Simulation summary

[r2SCAN] yttrium indium selenide YInSe2 (R-3m, No. 166), neutral Y vacancy defect (VY), supercell size: 28 atoms, reference: pure elements: defect formation energy = 6.8 eV
[MACE-MPA-0 (machine-learned potential)] intermetallic Pd3In (P6_3/mmc, No. 194), (0001) slab, thickness t = 15.9 Å: surface formation energy = 1.2 J m-2
[r2SCAN] Y2AuZn3Ga4 (C222), Al substituting for Ga (site 1 of 3), 1 in 12: density of states within about 0.4 eV of the Fermi energy = 0.302 states/eV per atom
[MVS] scandium tin germanide ScSnGe2 (Cmcm, No. 63): density of states within about 0.4 eV of the Fermi energy = 0.437 states/eV per atom
[r2SCAN] intermetallic Ba2Sr2Ca3 (R-3m, No. 166), neutral Ca antisite on the Ba site (CaBa), simulation box of 28 atoms: density of states within about 0.4 eV of the Fermi energy = 1.406 states/eV per atom
[HSE06] Al2Co2Ni2CuAg (Cmmm, No. 65) (remark: doubtful): formation energy referenced to the Pmmm phases of AlCoNiCu and AlCoNiAg = 8.165 meV atom⁻¹
[HSE06] Ba2SrCaSe4 (P2/m) (remark: doubtful): effective mass of electrons = 0.41 mₑ
[r2SCAN] Sc3Ru3BP2 (P-62m, No. 189), (10-10) slab, thickness t = 5.6 Å: surface formation energy = 2.2 J m-2
[PBEsol] MgLaCuAsP (Cm): harmonic average of the effective mass of holes over crystal directions = 0.358 mₑ, formation energy referenced to the P3m1 phases of MgLaCuP2 and MgLaCuAs2 = 4.668 meV atom⁻¹
[r2SCAN] Al6PAsSb4 (P1, No. 1), substitutional Si impurity at the P site (SiP), sublattice concentration 1/4: calculated maximum gap around the Fermi energy = 1.229 eV, calculated gap between the highest occupied and lowest unoccupied levels = 0.000 eV
[PBEsol+SOC] U3Si (I4/mcm), (101) surface, 4.8 Å film: density of states within about 0.2 eV of the Fermi energy = 2.946 states/eV per atom
[PBEsol] ordered NbAs0.125P0.875 (P1, No. 1), neutral P vacancy defect (VP) (site 4 of 4), simulation box of 32 atoms: average nearest-neighbor outward relaxation at the defect site = 0.005 Å, largest displacement magnitude among host-lattice atoms = 0.052 Å
[r2SCAN+D3(BJ)-ATM] intermetallic Sc2CuGa3 (P3m1, No. 156), (11-20) slab, thickness t = 10.5 Å: surface formation energy = 1.8 J m-2
[PBEsol] HCuOF (P2_1/c, No. 14), neutral O vacancy defect (VO), supercell size: 32 atoms, reference: pure elements: defect formation energy = 2.8 eV
[HSE06+D3(BJ)] ordered GeS0.5Se1.5 (Cm, No. 8): calculated maximum gap around the Fermi energy = 1.925 eV, calculated gap between the highest occupied and lowest unoccupied levels = 1.925 eV
[HSE06] TiNb2Ga2, (100) film, about 14 Å thick (on the ordered crystal's own axes), with In for the outermost Ga: calculated band gap = 0.0 eV